Simulation summary

Within HSE06 hybrid DFT, the (311) surface of SiAs4Se8 (F-43m) (ending in As over half a plane of Se and As, from the bulk band edges) is found to have an E_vac − E_CBM of 4.23 eV. the monoclinic Y7ScO12 (110) surface (C2/c) (top layer YO2, then Sc2O2, from the bulk band edges) was studied in HSE06 hybrid DFT, where its E_vac − E_CBM equals 0.79 eV. The (110) surface of Zn4P6ON12 (I-43m) (ending in half a plane of P over 2 N, Zn and P2N3, from the bulk band edges) was studied in r2SCAN meta-GGA, where its E_vac − E_CBM equals 3.69 eV. Within HSE06 hybrid DFT, the monoclinic La2ZnIrO6 (010) surface (P2_1/c) (top layer 2 O, then La, from the bulk band edges) is found to have an E_vac − E_CBM of 4.11 eV. Within r²SCAN+rVV10, the (1-11) surface of C12H12BIN8Pb (P-1) (ending in H (out of BC3NH3) over C (out of C2N2H), H (out of NH), CH, H (out of PbCH2), half a plane of N, PbCH (out of PbCH2), C, C, N (out of NH), CN2H (out of C2N2H), NH, C2H, BC3NH2 (out of BC3NH3) and CN2H2I, from the bulk band edges) is found to have an E_vac − E_CBM of 1.13 eV. the monoclinic CsSbS2 (100) surface (P2_1/c) (top layer Sb, then S, from the bulk band edges) was studied in r²SCAN+rVV10, where its E_vac − E_CBM equals 2.66 eV. The (101) surface of Mg4NiO5 (C2/m) (ending in Mg4NiO5 over Mg4NiO5, from the bulk band edges) was studied in HSE06 hybrid DFT, where its E_vac − E_CBM equals 0.32 eV. Within HSE06 hybrid DFT, the (100) surface of ScMnAsO (P4/nmm) (ending in ScMnAsO over ScMnAsO, from the bulk band edges) is found to have an E_vac − E_CBM of 3.17 eV. the double perovskite LiLa2IrO6 (011) surface (top layer half a layer of Li, then O, from the bulk band edges) was studied in HSE06 hybrid DFT, where its E_vac − E_CBM equals 3.13 eV. the α-NiMoO4 (110) surface (C2/m) (top layer 2 O, then NiO, from the bulk band edges) was studied in r²SCAN+U, where its E_vac − E_CBM equals 3.70 eV. Within HSE06 hybrid DFT, the trigonal DyAl3Cl12 (10-12) surface (P3_112) (top layer Cl, then Cl and 2 Cl, from the bulk band edges) (remark: 4f levels left out) is found to have an E_vac − E_CBM of 3.16 eV. Within HSE06 hybrid DFT, the monoclinic Ag2Al2Te3S (001) surface (C2) (top layer Ag, then Te, from the bulk band edges) is found to have an E_vac − E_CBM of 3.53 eV.